When tetragonal Hf₂IrCo₂ (space group #127) is calculated with DFT (LDA), the electronic DOS in a window of about ±0.2 eV centered on the Fermi energy is 0.831 states/eV per atom. When the (010) face of monoclinic GaAlSSe₂ (space group #9) (slab thickness = 5.7 Å) is calculated with PET-OMAD-S (machine-learned potential), the E_surf is 0.35 J/m². When Ni on the In site in fluorite-type AuIn₂ (1 out of 16) is calculated with hybrid DFT (HSE06), the electronic DOS in a window of about ±0.4 eV centered on the Fermi energy is 0.344 states/eV per atom. When a (100) thin film of SrAu₂Al₂ (slab thickness of about 9 Å, indexed in the ordered cell, Al atoms nearest the surface replaced with Ge) is calculated with DFT (r2SCAN) (remark: doubtful), the electronic DOS in a window of about ±0.2 eV centered on the Fermi energy is 0.502 states/eV per atom. We ran DFT-PBEsol on the (010) face of monoclinic Sc₄NS (space group #12) (slab thickness = 5.0 Å) and found that its electron work function is 3.14 eV. We ran MGGAC on orthorhombic Ga₃NAsSb (space group #44) and found that its electronic DOS in a window of about ±0.2 eV centered on the Fermi energy is 0.170 states/eV per atom. We ran DFT-PBEsol on Li substituting for Cu in Cu2In2Sb (space group C2/m) (1 in 12) and found that its electronic DOS in a window of about ±0.4 eV centered on the Fermi energy is 0.355 states/eV per atom. We ran PET-OMat-S (machine-learned potential) on trigonal CuRhAl₃ (space group #156) and found that its ΔE_mix vs. P3̄m1 Cu₂Al₃ and P3̄m1 Rh₂Al₃ is -92.52 meV atom⁻¹.